DFT results

amorphous In-Ga-Zn oxide (In:Ga:Zn = 4:2:3), O atom (neighbours Zn at 2.04 Å (which has 4 O), In at 2.16 Å (5 O), In at 2.25 Å (5 O), In at 2.27 Å (6 O); 2.88 Å from the defect) at an O vacancy (charge 0; the missing O was bonded to 2 In and 2 Ga; nearest metals Ga at 1.5 Å, Ga at 1.9 Å, In at 2.4 Å, In at 2.5 Å and Zn at 3.5 Å) | r2SCAN (remark: such values missed their lab check; a learned potential made the glass; it may ionize in a larger cell) | ¹⁷O NMR quadrupolar coupling parameter C_Q -2.03 MHz | quadrupole asymmetry parameter η 0.43
low-density amorphous structure of InGaZnO₄ at 5.53 grams per cubic centimetre, O atom (bonded to 1 In, 1 Ga and 1 Zn at 1.79 to 2.14 Å), defect-free, quenched sample 8 | HSE06 on r2SCAN geometries (remark: such values missed their lab check; a learned potential made the glass) | ¹⁷O NMR quadrupolar coupling parameter C_Q 5.62 MHz
amorphous In-Ga-Zn oxide (In:Ga:Zn = 1:1:4), O atom (bonded to 2 In and 2 Zn; to 2 In and 1 Zn without the defect; 2.69 Å from the defect) at interstitial H (charge -1; as H on metal; nearest metals Zn at 1.7 Å, In at 1.9 Å, Zn at 2.5 Å, In at 2.9 Å and Zn at 3.2 Å) | LAK on r2SCAN geometries (remark: such values missed their lab check; a learned potential made the glass; usually not the lowest form at this charge) | ¹⁷O NMR quadrupolar coupling parameter C_Q -1.88 MHz
amorphous In-Ga-O with In:Ga = 1:1, O atom (bonded to 1 In and 2 Ga; 2.51 Å from the defect) at an O vacancy (charge 0; the missing O was bonded to 2 In and 1 Ga; nearest metals In at 1.6 Å, In at 1.8 Å, Ga at 2.2 Å, Ga at 3.6 Å and Ga at 3.7 Å) | HSE06 on r2SCAN geometries (remark: such values missed their lab check; a learned potential made the glass) | ¹⁷O NMR quadrupolar coupling parameter C_Q 5.24 MHz
non-crystalline In–Ga–Zn oxide with [In]:[Ga]:[Zn] = 5:1:6, O atom (bonded to 1 In and 3 Zn at 1.93 to 2.21 Å), defect-free, quenched sample 4 | HSE06 on r2SCAN geometries (remark: such values missed their lab check; a learned potential made the glass) | ¹⁷O NMR quadrupolar coupling parameter C_Q 3.64 MHz
non-crystalline In–Ga–Zn oxide with [In]:[Ga]:[Zn] = 2:1:1, O atom (bonded to 1 In, 1 Ga and 1 Zn; 3.13 Å from the defect) at an O vacancy holding one H (charge -1; as H on metal; the missing O was bonded to 3 In and 1 Zn; nearest metals Ga at 1.6 Å, In at 1.7 Å, In at 2.4 Å, Zn at 3.0 Å and In at 3.6 Å) | r2SCAN (remark: such values missed their lab check; a learned potential made the glass; metals trap two of the electrons, and in HSE06 such forms are almost never as stable as charge +1) | ¹⁷O NMR quadrupolar coupling parameter C_Q 4.60 MHz | quadrupole asymmetry parameter η 0.51
amorphous In-Zn oxide (In:Zn = 1:1), O atom (bonded to 3 In and 1 Zn at 2.00 to 2.26 Å), defect-free, quenched sample 4 | r2SCAN (remark: such values missed their lab check; a learned potential made the glass) | ¹⁷O NMR quadrupolar coupling parameter C_Q -1.23 MHz | quadrupole asymmetry parameter η 0.56
amorphous Ga-Zn-O with Ga:Zn = 1:2, O atom (bonded to 4 Zn; 3.46 Å from the defect) at an O vacancy holding two H (charge +2; as one H on metal and a hydroxyl; the missing O was bonded to 1 Ga and 3 Zn; nearest metals Ga at 1.9 Å, Zn at 1.9 Å, Zn at 2.1 Å, Zn at 2.8 Å and Zn at 3.3 Å) | LAK on r2SCAN geometries (remark: such values missed their lab check; a learned potential made the glass) | ¹⁷O NMR quadrupolar coupling parameter C_Q 4.24 MHz